Within DFT (r2SCAN), a rhenium-on-silicon substitution in 4H-silicon carbide (site 2b, first coordination shell 4 × C, average site–C distance 1.89 Å) is found to have a r_min(Re–C), charge state q = 0 of 1.99 angstrom, an off-center displacement of Re (charge state 0) of 0.06 angstrom, a r_min(Re–C), charge state q = -1 of 2.02 angstrom and an off-center displacement of Re (charge state -1) of 0.08 angstrom.